Calculated properties

Ga2Rh2ZrHfMg2 in P-4m2, P-4m2 ordering, 33% unlike pairs by HSE06 hybrid DFT (remark: doubtful: it includes the strain energy of another functional's geometry) → energy relative to the P-4m2 ordering with 100% unlike pairs 9.428 meV per atom
Al2CuIr2MnZr2 in P-4m2, P-4m2 ordering, 67% unlike pairs by PET-OMat-S (machine-learned potential) → energy relative to the P-4m2 ordering with 100% unlike pairs 43.18 meV per atom
Al2CuCoRu2Ti2 in P-4m2, P-4m2 ordering, 33% unlike pairs by DFT (PBEsol) (remark: doubtful) → energy relative to the P-4m2 ordering with 100% unlike pairs -34.25 meV per atom
Al2CuCo2IrMn2 in Fmm2 by r2SCAN meta-GGA (remark: doubtful: it includes the strain energy of another functional's geometry) → energy relative to the P-4m2 ordering with 100% unlike pairs -13.84 meV per atom